First-principles data

Crystal & Case & Functional & Remark & Result \\
\hline
freestanding Hf₀.₅Zr₀.₅O₂ membrane with (101) faces and 5 cation layers, derived from the tetragonal P42/nmc polymorph & hkl relative to a 3.6 Å × 3.6 Å × 5.2 Å cell, alternating Hf and Zr cation planes, each surface covered with 3 HCl per 45 Å² cell & PBEsol on r²SCAN+rVV10 geometries & not checked against measurements; it may have no barrier to the lower form; sensitive to the arrangement of H; only metastable & absolute vacuum-level difference between the two surfaces 0.20 eV \\
threefold-coordinated Ge with a dangling bond, bonded to two Ge and one Si, near the interface of SiO₂ on strain-relaxed Si₀.₂₅Ge₀.₇₅(001) & 0.5 Å into the Si0.25Ge0.75 from interface 2, total charge +1, reaction: Ge-H → bare Ge + H in a nearby bond & HSE & one path at one site in one model; more than one step, with one saddle converged; a carrier stays in the bands, so the reacting atoms have another charge; this method missed its lab check & barrier for the forward reaction 2.13 eV; energy of the transition state relative to the final state 0.69 eV \\
Ti vacancy in a stack of amorphous Ta2O5 between TiN(001) electrodes with 5.2 more O per nm² & interface 1, electrode-side interfacial plane, coordination 5 N + 1 O, 8.6×10^13 cm^-2 & GGA-PBEsol & one site in one model; not checked against measurements & E_f at the electrode's Fermi level vs. hcp Ti 5.01 eV \\
substitutional Se on the site of a threefold N with three Ga neighbours, near an interface of Si₃N₄ on polar GaN & 1.1 Å from the Si₃N₄/N-face GaN(000-1) interface (interface 2), on the GaN side & TASK & one site in one model; a metastable level in HSE06; the defect moves or rebonds away from this site; the carrier is trapped on other atoms nearby; its depth differs with its charge; the same calculation in HSE06 missed its lab check & +2/+1 CTL relative to the GaN VBM 0.98 eV \\